Computed values

Crystal; Case; Functional; Remark; Shift in the vacuum electrostatic potential step, Δ(V_above − V_below) [mV]; 2D ferroelectric polarization (half the magnitude of the out-of-plane dipole change per area on switching) [pC/m]
bilayer of MoSiGeN4 (N-Si-N-Mo-N-Ge-N from the bottom) on WSi2N4 sliding from AbBcBbA BcCaCcB to AbBcBbA CaAbAaC stacking; sites lettered from the bottom, anions in capitals, strained to a common lattice; HSE06-D3(BJ) on r2SCAN+rVV10 geometries; not checked against measurements; -282.5; 1.251
bilayer of boron phosphide on WSSe (S-W-Se from the bottom) sliding from AbA Bc to AbA Ca stacking; sites lettered from the bottom, anions in capitals, strained to a common lattice; r2SCAN+rVV10; "not checked against measurements; only one of the two stackings is stable, so it can't switch"; 15.3; 0.068